First-principles data

Formula, System, Theory, Remark, Result
transition state in the aqueous cleavage of the Ta-N bond of TaO(OH)2-NHTaO(OH)2 (a cluster model of the oxidised surface of a nitride of Ta) by water, "3 further explicit waters, in pure water, hydrolysis; at this point: Ta-N breaks", B3LYP-D4/C-PCM, -, Ta-N distance (bond to the leaving group) 3.440 Å; magnitude of the imaginary frequency 80 cm-1
gaseous Ta(NH2)2⁺, "triplet, cation of: diamidotantalum", ωB97X-D3(BJ), a ground state's spin is unsure, Ta-N distance (center to ligand) 1.913 Å; N-Ta-N angle 120 degrees